Calculated properties

| formula | system | method | activation barrier from the adsorbed reactant [eV] |
|---|---|---|---|
| reaction Si(CH3)2(N(C(CH3)(NCH(CH3)2))(CH(CH3)2))* → iPr-amd* + Si(CH3)2* on Co(0001) | iPr-amd: N,N'-diisopropylacetamidinate | RPBE//rev-vdW-DF2 | 0.75 |